Simulation summary

EtCOOH adsorbed on bare C54-TiSi2(001), molecular adsorption, coverage 0.64 nm⁻²; r²SCAN+rVV10 (remark: the thin slab distorts; the surface is metastable, as it has a lower form; a bond of the surface opens); min. d(O–Ti), adsorbate O to surface Ti: 2.14 Å; min. d(C–Si), adsorbate C to surface Si: 1.99 Å; min. d(O–Si), adsorbate O to surface Si: 1.82 Å; largest C-O bond length change upon adsorption: 0.216 Å; largest change in C–C bond distance upon adsorption: 0.017 Å
W(CO)6 adsorbed on bare anatase TiO2(101), coverage 0.86 per nm², intact; r²SCAN+rVV10; min. d(O–Ti), adsorbate O to surface Ti: 2.57 Å; largest W-C bond length change upon adsorption: -0.024 Å
MeOH adsorbed on TiN(111), with a full layer of O in the places of the next N, molecular adsorption, coverage 1.08 nm⁻²; r²SCAN+rVV10 (remark: an idealized termination); min. d(O–Ti), adsorbate O to surface Ti: 2.22 Å; largest C-O bond length change upon adsorption: 0.020 Å; largest O-H bond length change upon adsorption: 0.005 Å; largest C-H bond length change upon adsorption: -0.005 Å
H2O adsorbed on bare TiC(100), coverage 0.82 per nm², intact; r²SCAN+rVV10; min. d(O–Ti), adsorbate O to surface Ti: 2.29 Å; largest O-H bond length change upon adsorption: 0.007 Å